First-principles data

At the DFT (PBEsol) level, SnSi3O8 (C2, #5) shows an electron effective mass m* of 0.83 m_0.
At the GFN1-xTB (tight binding) level, InAl5P6 (Cm) shows an atomic volume of 22.4 Å³ per atom.
At the rev-vdW-DF2 level, ZrSnPtSe6 (R3) shows a lattice parameter a of 6.516 Å, a lattice parameter c of 18.22 Å, a mass density of 6.536 g/cm3, a mean nearest-neighbor separation of 2.588 Å, a shortest Sn–neighbor distance in the first coordination shell of 2.720 Å and a largest Sn–ligand distance in the first coordination shell of 2.751 Å.
According to DFT (PBEsol), MnPtNi6 (P4/mmm, #123) has an atomic volume of 11.2 Å³ per atom.